Calculated properties

- PbC2N2S2 (C2/c), neutral N on the S site (NS), 28-atom supercell: r2SCAN+rVV10 net spin moment of the cell 1 μB, largest spin moment on one atom 0.271 μB
- Rh6In3B2Sn2 (P-62m), neutral vacant Sn site (VSn), vs. pure elements, 26 atoms/cell: HSE06 (remark: doubtful: it includes the strain energy of another functional's geometry) formation energy 3.65 eV
- TiSn3S8 (C2/m): M06-2X calculated widest gap near the Fermi level 3.396 eV, calculated gap between filled and empty levels 3.396 eV
- RbK2H2F (I4/mmm): LDA hole mass (harmonic mean over directions) 1.276 m_e